* reaction Mo((CH3)3CN)2(N(CH3)2)2* → Mo((CH3)3CN)2(N(CH3)2)* + N(CH3)2* on Mo(110) precovered with 1.7 N(CH3)2 per nm², 1.75 nm² cell: rev-vdW-DF2 (remark: this method missed its lab check on clean surfaces' barriers) energy barrier for the surface reaction from the adsorbed initial state 0.26 eV, Ea,app (from the gas-phase reactant) -3.81 eV, transition-state energy relative to that on the clean surface, both referenced to the gas phase 0.15 eV
* surface reaction Ru(CO)2_ads → Ru(CO)_ads + CO_ads over Ru(0001): optB88-vdW//rev-vdW-DF2 (remark: the same calculation in rev-vdW-DF2 missed its lab check) energy barrier for the surface reaction from the adsorbed initial state 0.33 eV